{"formula": "CaLuO(BO₃)", "sg": "Pnma, No. 62", "xc": "r²SCAN", "RMS atomic displacement (B, a axis, 298 K) [Å]": 0.072, "root mean square displacement (RMSD) of B along the crystallographic b axis at 298 K [Å]": 0.078, "root-mean-square displacement of boron along the c axis at 298 K [Å]": 0.075, "RMS atomic displacement (O, a axis, 298 K) [Å]": 0.079, "root mean square displacement (RMSD) of O along the crystallographic b axis at 298 K [Å]": 0.094, "root-mean-square displacement of oxygen along the c axis at 298 K [Å]": 0.090}